Calculated properties

- P42/mnm SnO2(100) on P3121 GaPO4(0001), fit 2: r²SCAN+rVV10 minimum atom–atom distance between film and substrate 1.79 angstrom, interface dipole potential step ΔV -0.752 eV